First-principles data

Formula & Space group & System & Theory & Remark & Result \\
\hline
gaseous CuCl(py) & - & name: chloro(pyridine)copper & B2GP-PLYP-D3(BJ)//ωB97X-D3(BJ) & not checked against measurements & vertical electron affinity 0.44 eV; adiabatic electron affinity 0.73 eV; anion vertical detachment energy 0.81 eV \\
monoclinic ZrO2 & P21/c & Ta on Zr's site next to interstitial H, charge 0, C1 symmetry, local vibrational mode: the 2nd highest of 3 & DFT (r2SCAN) & - & harmonic wavenumber 1257 cm-1; harmonic wavenumber (D in place of the defect's H) 915 cm-1 \\
the Σ7 (321)[-111] symmetric tilt grain boundary in rock-salt HfN & - & - & RPBE & not checked against measurements & work of separation 2.22 J/m² \\
O(2×2)/Ru(0001) surface with hcp-site O at 1/4 ML coverage & - & C atom (in CH3; bonded to 3 H, and to 3 Ru of the surface) of reacted AlHMe2 (split into CH4Al (on O and Ru) and CH3 (on Ru)), adsorption density 0.99 nm⁻² & r²SCAN on r²SCAN+rVV10 geometries & other products may be lower & Bader charge of C (ground state) -0.40 e; Bader charge of C (with the core hole, counting its charge) -1.18 e; adsorbate's gain of Bader electrons with the core hole (which overstates the charge transfer) 0.70 \\
Ge(111) surface with each topmost Ge atom bonded to one Cl atom & - & etch step (*Ge)3GeCl + H2O(g) + H2O(g) → (*Ge)3Ge(OH) + HCl(g) + H2O(g) (H2O replacing Cl, with a second H2O as the proton's relay), simulation box with 1.25 nm² in-plane area & transition-state theory on rev-vdW-DF2//r²SCAN+rVV10 & r2SCAN+rVV10 missed its lab check on barriers; a lower path may exist; the products lie above the transition state & log10 of the rate constant of crossing the barrier in s⁻¹ (from the adsorbed state, 25 °C) -1.9; log10 of the rate constant of crossing the barrier in s⁻¹ (from the adsorbed state, 250 °C) 2.7; log10 of the rate constant of crossing the barrier in s⁻¹ (from the adsorbed state, 600 °C) 5.0 \\
amorphous AlF$_{3}$ & - & reaction AlH* + 2 F* → Al vacancy + AlHF2(g) at a top Al atom (originally bonded to 5 F), periodic surface cell, 1.39 nm² in area & HSE06-D3(BJ)//r²SCAN+rVV10 & not checked against measurements; one site of one small amorphous model & desorption energy of the etch product 3.76 eV \\
C11b WSi$_{2}$ (314) twin boundary & - & - & DFT (PBEsol) & not checked against measurements & grain boundary energy 2.056 J/m² \\
dissociation of Si(CF$_{3}$)F into Si(CF$_{3}$) and F in the gas phase & - & - & ωB97M-V//ωB97X-D3(BJ) & not checked against measurements & bond dissociation energy at 0 K 6.33 eV \\
amorphous ternary oxide containing indium and gallium in a mole ratio of 2 to 1 & - & O atom (bonded to 4 In; 2.70 Å from the defect) at interstitial H (charge -1; as a hydroxyl; nearest metals In at 2.5 Å, Ga at 2.5 Å, In at 2.6 Å, In at 2.6 Å and In at 2.9 Å) & DFT (r2SCAN) & such values missed their lab check; a learned potential made the glass; it may ionize in a larger cell; metals trap two of the electrons, and in HSE06 such forms are almost never as stable as charge +1; includes a lasting rearrangement of the glass & quadrupole coupling C_Q of ¹⁷O -2.32 MHz; field-gradient asymmetry η 0.09 \\
antipolar orthorhombic HfO$_{2}$ (Pbca) with 6.25 cat.% Al, 6.25 cat.% Y and charge-compensating oxygen vacancies (3.12% of O sites) & - & zero external stress, random alloy modelled by one Hf$_{28}$Al$_{2}$Y$_{2}$O$_{62}$ SQS & r²SCAN+rVV10 & - & effective coordination number of O 3.3; mean bond length of O 2.111 Å \\
P at the Cu(111)/Ta$_{2}$N(0001) coincidence interface (trigonal Ta$_{2}$N, Ta-terminated) & - & one solute per 0.72 nm² of interface, lattice-matched at 13:9 surface cells with a 13.9° twist, mismatch strain of -1.2% and -1.2% taken up by Ta$_{2}$N & RPBE & the same calculation in r2SCAN missed its lab check; an idealized interface, with no sites tried inside the Ta2N; the conductor would break within itself first & Rice-Wang change in the work of separation per solute atom (negative if embrittling) (solute on the Cu fracture surface) 0.10 eV \\
HF$_{2}$⁻-mediated Ga–As bond scission in the GaAs model cluster Ga(OH)$_{2}$(H$_{2}$O)-AsH$_{2}$ in water & - & 3 additional explicit H₂O, etchant at 1 mol L⁻¹, path starting with binding of the new group at the metal center & LC-ωPBE-D3(BJ)/SMD//B3LYP-D4 & this method missed its lab check; the change with temperature is unreliable; the metal has fewer neighbors than in many solids, so may react far more easily than its film; the metal may hold too few waters; ωB97M-V's barriers on metals are below measured ones & log10 of the Eyring rate per bond in s⁻¹ (80 °C, 1 mol/L of etchant) 3.3 \\